DFT results

| Formula | Symmetry | Functional | Formation energy from the elements [eV/atom] |
|---|---|---|---|
| F11 La1 Mo2 | Ibam | r2SCAN+U | -3.21 |
| Sr1 Zn4 | Cmcm | DFT-r2SCAN | -0.24 |
| Zr6CoPd | I4/mmm | DFT-r2SCAN | -0.21 |
| Cr2 Hf1 K1 O8 | C2/m | r2SCAN+U | -2.33 |
| K2Pu3O8(SeO3)2 | P-1 | DFT-r2SCAN | -2.19 |
| PbPrO2Cl | P21/m | DFT-r2SCAN | -2.50 |
| B2 Ca3 Pt6 Si1 | R-3m | DFT-r2SCAN | -0.90 |
| C30H35N3O4 | P1 | r2SCAN+rVV10 | -0.15 |
| Al1 La2 Pt4 Sn3 | P-4m2 | DFT-r2SCAN | -1.02 |
| Na2Pb3UTe6 | C2/m | r2SCAN+rVV10 | -0.79 |
| Mn1 Ru6 Ti5 | Immm | DFT-r2SCAN | -0.71 |
| Sc11Mg9Ag4 | Cmmm | DFT-r2SCAN | -0.12 |